DFT results

Ba2ScAsS3O3 (space group Fmm2, orthorhombic) | GGA-PBEsol | formation energy -1.82 eV per atom